| Crystal | Space group | Case | Theory | Result | measured |
|---|---|---|---|---|---|
| triclinic Ba8Bi2O11(-212) slab | P-1 | - | DFT-r2SCAN | r2SCAN molecular adsorption energy of H2 -0.10 eV | - |
| NiHfO3 | R-3 | - | r2SCAN+U | modulus of rigidity (G) 77 GPa; Young's modulus 203 GPa | - |
| tetragonal ordered Cd0.25Zn0.75S | I-42m | - | r2SCAN+rVV10 | V/N 20.6 Å³/atom | - |
| Pb10Ir6O27 | R3m | (11-20) surface | DFT-r2SCAN | γ_surf 0.86 J/m2 | - |
| orthorhombic Zr3ZnO | Cmcm | - | DFT-r2SCAN | E_f -1.33 eV atom⁻¹ | - |
| monoclinic V2S3 | P21/m | - | DFT-r2SCAN | density ρ 3.81 g/cc; energy above the convex hull of competing phases 18 meV per atom; E_coh per atom 4.86 eV atom⁻¹ | V2S3 (phase not stated): density = 4.7 g/cm³ (specific gravity) |
| ZnBeAlPN4 | I-4 | - | DFT-r2SCAN | density ρ 4.19 g/cc; energy above the convex hull of competing phases 16 meV per atom; E_coh per atom 4.98 eV atom⁻¹ | - |
| tetragonal NdMgSi2(112) slab | I41/amd | - | DFT-r2SCAN | γ_surf 1.03 J/m2 | - |